Calculated properties

DFT-PBEsol predicts that intergranular diffusion of In along the Σ5 (310)[001] symmetrical tilt boundary in fcc Rh (remark: the same calculation in r2SCAN missed its lab check; may depend on the cell's width) has a migration barrier of the In interstitial or interstitialcy (along [001]) of 1.07 eV and a migration barrier of the In interstitial or interstitialcy (along [1-30]) of 1.35 eV.